Calculated properties

Formula; Case; Theory; Remark; Result
bare β-Si3N4(0001); "surface N atom (bonded to 3 Si; 0.4 Å below the adsorbate-free surface's top heavy atom; N-Si 1.72 to 1.87 Å) beside reacted MoF6 (split into F3Mo (on N) and 3 × F (on Si)), coverage 0.67 per nm²"; r²SCAN ΔSCF on r²SCAN+rVV10 geometries; "its lab check passed, but had no case like this; the surface is metastable, as it has a lower form; other products may be lower"; "N 1s core-level binding energy (CLBE, from the surface's pre-adsorption vacuum level, aligned to one measured peak) 402.54 eV; N 1s core-level shift with respect to the substrate line -0.10 eV; initial-state N 1s chemical shift referenced to the substrate signal 0.00 eV; final-state contribution to the N 1s core-level shift relative to the substrate peak -0.10 eV"
α-cristobalite SiO2(101) with 4.9 single silanols per nm²; "N atom (in C4H12NOSi; bonded to H, C and Si; accepting an H bond from O, donating an H bond to O) of the adsorbed product of the step O-SiH2(NHtBu)* + OH → O-SiH(NHtBu)(OH)* + H (earlier: SiH2(NHtBu)2 binds at O-H and loses NHtBu as tBuNH2), coverage 0.61 per nm²"; HSE06 ΔSCF on r²SCAN+rVV10 geometries; "its lab check passed, but had no case like this; the product may have lower forms"; N 1s core-level binding energy (CLBE, from the surface's pre-adsorption vacuum level, aligned to one measured peak) 404.05 eV
hydroxylated bixbyite In₂O₃(111) surface with 3.4 bridging OH groups per nm²; "N atom (in C8H24N4Ta; bonded to 2 C and Ta; accepting an H bond from O; one of 2 alike) of the adsorbed product of the step O-H* + Ta(NMe2)5 → O-Ta(NMe2)4* + HNMe2, coverage 0.56 per nm²"; r²SCAN ΔSCF on r²SCAN+rVV10 geometries; "its lab check passed, but had no case like this; the product may have lower forms"; N 1s core-level binding energy (CLBE, from the surface's pre-adsorption vacuum level, aligned to one measured peak) 402.33 eV
hydroxylated m-HfO₂(-111) slab with 2.3 singly coordinated and 2.3 bridge-bonded OH groups per nm² of surface; N atom (bonded to 2 C and Si, and to Hf of the surface) of intact adsorbed SiH3(NMe2), coverage 0.76 per nm²; PBEsol ΔSCF on r²SCAN+rVV10 geometries; its lab check passed, but had no case like this; N 1s core-level binding energy (CLBE, from the surface's pre-adsorption vacuum level, aligned to one measured peak) 403.43 eV